Simulation summary

Within RPBE, Ni-site Zn at the (110) twin boundary in NiSi (MnP structure type) (one solute atom per 0.68 nm²) (remark: not checked against measurements) is found to have a solute segregation energy to the energetically preferred site from a substitutional site in bulk NiSi (negative if bound) of -0.50 eV.